Computed values

Formula & Space group & System & Functional & Result \\
\hline
magnesium hafnium tantalum nitride Mg$_{5}$HfTa$_{2}$N$_{8}$ & P-1 & gap: HSE06, wavelength: 193, period: 100, width: 30, height: 150 & r2SCAN with the gap of HSE06, with independent particles & film RI at 193 nm 2.28; k (film, λ = 193 nm) 1.05 \\
Ag3IO6 & C2/m & - & r2SCAN & enthalpy of formation -0.18 eV per atom \\